Q: What does DFT (PBEsol) give for SnSi3O8 (C2/m)?
A: The hole conductivity effective mass (directional harmonic mean) is 1.337 m_0.